DFT results

With r2SCAN, we obtain for Ar at a Σ = 19 (116)[1$\bar{1}$0] symmetric tilt GB in body-centred cubic Mo (solute swapped for a Mo atom 0.9 Å from the plane of the boundary, one per 0.61 nm² of boundary area) (remark: this method missed its lab check) a segregation energy from a substitutional site in bulk Mo (negative if bound) of -2.85 eV.